Calculated properties

an isolated pair of neutral Al and I atoms, lowest electronic state found, relative to the separate atoms by scalar-relativistic CCSD(T) (remark: not checked against measurements) => potential energy of interaction with the atoms 0.7 Å apart 477.1 eV, potential energy of interaction with the atoms 0.8 Å apart 293.8 eV, potential energy of interaction with the atoms 0.9 Å apart 185.8 eV, potential energy of interaction with the atoms 1 Å apart 122.0 eV, potential energy of interaction with the atoms 1.1 Å apart 82.82 eV, potential energy of interaction with the atoms 1.2 Å apart 57.29 eV
an isolated pair of neutral Be and Cd atoms, lowest electronic state found, relative to the separate atoms by scalar-relativistic LDA (remark: not checked against measurements) => potential energy of interaction with the atoms 0.125 Å apart 8802.7 eV, potential energy of interaction with the atoms 0.15 Å apart 6396.4 eV, potential energy of interaction with the atoms 0.2 Å apart 3791.3 eV, potential energy of interaction with the atoms 0.25 Å apart 2427.5 eV, potential energy of interaction with the atoms 0.3 Å apart 1605.3 eV, potential energy of interaction with the atoms 0.35 Å apart 1095.6 eV